Simulation summary

Formula	Symmetry	Case	Functional	Median mean free path of heat-carrying phonons [nm]	v_median of heat-carrying phonons [km s⁻¹]	Median τph (heat carriers) [ps]
ZnGa2Se2S2	C2	at 600 K	r²SCAN	61	2.4	23